Calculated properties

compound  space group  theory  result
InSn2Bi  P4/mmm, No. 123  r2SCAN+rVV10  ħω_p 7.44 eV; vF,rms 11.0 ×10⁵ m/s; ρ0λ product 10.5 ×10⁻¹⁶ Ω m²; smallest principal plasma frequency 7.11 eV; maximum plasma frequency 8.07 eV; resistivity scaling figure of merit ρλ for the best axis 9.32 ×10⁻¹⁶ Ω m²
Zr3NbBi  C2/m, No. 12  r²SCAN  ħω_p 2.50 eV; vF,rms 2.72 ×10⁵ m/s; ρ0λ product 23.3 ×10⁻¹⁶ Ω m²; smallest principal plasma frequency 1.97 eV; maximum plasma frequency 3.17 eV; resistivity scaling figure of merit ρλ for the best axis 14.5 ×10⁻¹⁶ Ω m²
Cr2MnCo5  I4/mmm  r²SCAN  ħω_p 2.79 eV; vF,rms 2.05 ×10⁵ m/s; ρ0λ product 15.9 ×10⁻¹⁶ Ω m²; smallest principal plasma frequency 1.48 eV; maximum plasma frequency 3.25 eV; resistivity scaling figure of merit ρλ for the best axis 12.2 ×10⁻¹⁶ Ω m²
SrPdPtIn5  Imm2  r²SCAN  ħω_p 4.64 eV; vF,rms 8.48 ×10⁵ m/s; ρ0λ product 20.4 ×10⁻¹⁶ Ω m²; smallest principal plasma frequency 4.17 eV; maximum plasma frequency 5.13 eV; resistivity scaling figure of merit ρλ for the best axis 16.8 ×10⁻¹⁶ Ω m²
Y8Pd2Cu  C2/m, No. 12  r²SCAN  ħω_p 2.24 eV; vF,rms 2.30 ×10⁵ m/s; ρ0λ product 23.9 ×10⁻¹⁶ Ω m²; smallest principal plasma frequency 1.94 eV; maximum plasma frequency 2.55 eV; resistivity scaling figure of merit ρλ for the best axis 18.7 ×10⁻¹⁶ Ω m²
Ca3Ag5F12  P-62m, No. 189  r²SCAN  ħω_p 0.30 eV; vF,rms 0.60 ×10⁵ m/s; ρ0λ product 348 ×10⁻¹⁶ Ω m²; smallest principal plasma frequency 0.23 eV; maximum plasma frequency 0.41 eV; resistivity scaling figure of merit ρλ for the best axis 189 ×10⁻¹⁶ Ω m²
Ag4Ga3  R-3  r²SCAN  ħω_p 5.12 eV; vF,rms 7.79 ×10⁵ m/s; ρ0λ product 15.6 ×10⁻¹⁶ Ω m²; smallest principal plasma frequency 4.87 eV; maximum plasma frequency 5.58 eV; resistivity scaling figure of merit ρλ for the best axis 13.0 ×10⁻¹⁶ Ω m²
NiPt4Al  Cmmm, No. 65  r²SCAN  ħω_p 5.52 eV; vF,rms 5.81 ×10⁵ m/s; ρ0λ product 10.6 ×10⁻¹⁶ Ω m²; smallest principal plasma frequency 4.45 eV; maximum plasma frequency 6.02 eV; resistivity scaling figure of merit ρλ for the best axis 9.04 ×10⁻¹⁶ Ω m²
Pd6In2H  Fm-3m, No. 225  r²SCAN  ħω_p 4.17 eV; vF,rms 4.57 ×10⁵ m/s; ρ0λ product 15.9 ×10⁻¹⁶ Ω m²
Mn3Ir4Al  Pmmm  r²SCAN  ħω_p 3.21 eV; vF,rms 3.33 ×10⁵ m/s; ρ0λ product 19.7 ×10⁻¹⁶ Ω m²; smallest principal plasma frequency 0.38 eV; maximum plasma frequency 4.29 eV; resistivity scaling figure of merit ρλ for the best axis 10.9 ×10⁻¹⁶ Ω m²
SmCoGa4  Cmcm, No. 63  r²SCAN  ħω_p 4.39 eV; vF,rms 6.23 ×10⁵ m/s; ρ0λ product 16.9 ×10⁻¹⁶ Ω m²; smallest principal plasma frequency 2.72 eV; maximum plasma frequency 5.49 eV; resistivity scaling figure of merit ρλ for the best axis 10.3 ×10⁻¹⁶ Ω m²
La5AsS4  I4/mmm, No. 139  r2SCAN+rVV10  ħω_p 4.63 eV; vF,rms 6.86 ×10⁵ m/s; ρ0λ product 16.6 ×10⁻¹⁶ Ω m²; smallest principal plasma frequency 4.34 eV; maximum plasma frequency 4.77 eV; resistivity scaling figure of merit ρλ for the best axis 15.1 ×10⁻¹⁶ Ω m²
Nb5Mn4Fe  P4/mmm  r²SCAN  ħω_p 3.89 eV; vF,rms 3.90 ×10⁵ m/s; ρ0λ product 16.2 ×10⁻¹⁶ Ω m²; smallest principal plasma frequency 3.56 eV; maximum plasma frequency 4.04 eV; resistivity scaling figure of merit ρλ for the best axis 14.2 ×10⁻¹⁶ Ω m²
Li4Nd3Ge4  Immm, No. 71  r²SCAN  ħω_p 2.73 eV; vF,rms 5.06 ×10⁵ m/s; ρ0λ product 35.1 ×10⁻¹⁶ Ω m²; smallest principal plasma frequency 2.20 eV; maximum plasma frequency 3.38 eV; resistivity scaling figure of merit ρλ for the best axis 23.0 ×10⁻¹⁶ Ω m²
Ca3NiAl3Si2  P-62m, No. 189  r²SCAN  ħω_p 3.32 eV; vF,rms 4.85 ×10⁵ m/s; ρ0λ product 24.4 ×10⁻¹⁶ Ω m²; smallest principal plasma frequency 2.72 eV; maximum plasma frequency 3.58 eV; resistivity scaling figure of merit ρλ for the best axis 22.5 ×10⁻¹⁶ Ω m²
Y2Ni3AuSi4  P-4m2, No. 115  r²SCAN  ħω_p 4.92 eV; vF,rms 6.31 ×10⁵ m/s; ρ0λ product 13.0 ×10⁻¹⁶ Ω m²; smallest principal plasma frequency 3.95 eV; maximum plasma frequency 5.35 eV; resistivity scaling figure of merit ρλ for the best axis 10.9 ×10⁻¹⁶ Ω m²